{"formula": "tetragonal TiPd12Cu3", "sg": "No. 123", "xc": "DFT-r2SCAN", "resistivity–mean free path product along the worst axis [×10⁻¹⁶ Ω m²]": 16.7}